Computed values

Compound  Space group  Case  Theory  Remark  Result
Lu₂ZrO₅  P1̄  -  r2SCAN  -  heat of formation -3.82 eV atom⁻¹
Ca₃Ga₂P₄  C2/c  -  r2SCAN+rVV10  -  net magnetic moment μ 0.00 μ_B/atom
TiPtGa  P63/mmc  (11-20) surface, slab: large  r2SCAN  -  sulfur adsorption energy calculated with the r²SCAN functional -2.553 eV
K-phase YSiO₂N  C2/c  -  HSE06  -  theoretical smallest direct gap 5.78 eV
Sc₃Co₂In₄  P6̄  -  r2SCAN  -  heat of formation -0.40 eV atom⁻¹
platinum digermanide(010) slab  Pnnm  -  RPBE  -  E_vac − EF 4.41 eV
Ba2HfO4  I4/mmm  neutral O vacancy  r2SCAN with the RPA's correction  -  formation energy of a neutral O vacancy including the random phase approximation correction 6.92 eV
indium sulfide iodide  Pmmn  -  r2SCAN+rVV10  -  heat of formation -0.69 eV atom⁻¹
Ca6HfO8  Fm-3m  -  HSE06  -  theoretical smallest direct gap 5.85 eV; theoretical density 4.19 g/cm^3; E_hull (compound itself excluded from the hull) 3 meV/atom
ThSi2-type yttrium disilicide  I4₁/amd  interstitial N atom (Nᵢ)  r2SCAN  -  single-atom nitrogen binding energy in the host 0.46 eV; excess volume of the cell with one added N atom over the pristine cell 10.8 Å3; change in total magnetic moment of the cell on adding one N atom 0.00 μB
Hf₄GaSi(100) slab  P4/mcc  -  RPBE  on (100), with the saddle 2.30 eV below the gas  activation barrier Ea for dissociating gaseous N₂ on the surface, calculated with the RPBE functional 0.00 eV
Sr3GeN3  R-3  -  r2SCAN+rVV10  -  K0 74 GPa